Calculated properties

At the r2SCANh level, Al16Ga15YAs32 in I-42m, tetragonal shows a formation enthalpy of -0.57 eV atom⁻¹.
According to r2SCAN, Na4OBr2 in I4/mmm, tetragonal has a formation enthalpy of -1.64 eV atom⁻¹.